First-principles data

compound & space group & method & remark & E$_{f}$ [eV per atom] & lab value \\
\hline
NaCl-type strontia & - & DFT (PBEsol) & - & -2.83 & formation enthalpy = -592 kJ/mol, or -3.068 eV/atom (NaCl type, 298 K) \\
CoLiNa$_{2}$H$_{6}$ & #225 & RPA@PBEsol & doubtful: it includes the strain energy of another functional's geometry & -0.26 & - \\
PdHf$_{2}$P & #63 & r2SCAN+D3(BJ) & doubtful: it includes the strain energy of another functional's geometry & -0.93 & - \\
GaInAu$_{2}$Te$_{4}$ & #121 & PET-OMat-S (machine-learned potential) & - & -0.24 & - \\
Rh$_{2}$GeAs & #26 & DFT (PBEsol) & - & -0.60 & - \\
C$_{17}$H$_{10}$N$_{5}$O$_{8}$S$_{4}$ & #2 & rVV10 & - & -0.19 & - \\
Ru$_{3}$Ge & #194 & DFT (r2SCAN) & - & 0.14 & - \\
AlW$_{4}$GeC$_{2}$ & #187 & mBEEF & - & 0.16 & - \\
CoAg$_{4}$ & #72 & r2SCAN-L & doubtful: it includes the strain energy of another functional's geometry & 0.27 & - \\
C$_{6}$H$_{21}$GaN$_{3}$P & #9 & DFT (LDA) & doubtful: it includes the strain energy of another functional's geometry & -0.22 & - \\
sodium tetrathiotantalate & #121 & SCAN+rVV10 & doubtful: it includes the strain energy of another functional's geometry & -1.31 & - \\
InAu$_{2}$BS$_{4}$ & #82 & PET-OMAD-S (machine-learned potential) & - & -0.22 & - \\
InGa5P2Sb4 & P3m1 & SOGGA & - & -0.06 & - \\
BiPd$_{2}$Cu$_{6}$Sb & #187 & DFT (r2SCAN) & - & 0.23 & - \\
TiMoRu2 & P4/mmm & DFT (r2SCAN) & - & -0.31 & - \\
Be$_{4}$NaSb$_{3}$ & #166 & SCAN+rVV10 & - & 0.11 & - \\